DFT results

According to DFT (r2SCAN), an O atom (neighbours Ga at 1.81 Å (which has 4 O), In at 2.11 Å (6 O), In at 2.34 Å (5 O); 3.36 Å from the defect) at an O vacancy (charge +2; the missing O was bonded to 1 Ga and 2 Zn; nearest metals Zn at 2.3 Å, Ga at 2.3 Å, Ga at 3.0 Å, Zn at 3.2 Å and Ga at 3.8 Å) in InGaZnO4 (amorphous, low density, 5.53 g/cm³) (remark: such values missed their lab check; a learned potential made the glass; includes a lasting rearrangement of the glass) has a C_Q (e²qQ/h) of ¹⁷O of 4.89 MHz and an electric-field-gradient (EFG) asymmetry η of 0.68.